DFT results

Calculations on an H atom (neighbours Ga at 1.55 Å (which has 3 O); nearest O at 2.58 and 2.61 Å) at an O vacancy holding one H (charge -1; as H on metal; the missing O was bonded to 1 In, 1 Ga and 2 Zn; nearest metals Ga at 2.0 Å, In at 2.1 Å, Zn at 2.3 Å, Zn at 2.4 Å and In at 3.6 Å) in InGaZnO4 (amorphous) with HSE06 on r²SCAN geometries (remark: such values missed their lab check, which had only other elements; a learned potential made the glass; it may ionize in a larger cell; metals trap two of the electrons, and in HSE06 such forms are almost never as stable as charge +1) yield a ²H quadrupolar coupling constant (C_Q) of 0.076 MHz and an electric field gradient asymmetry parameter of 0.14.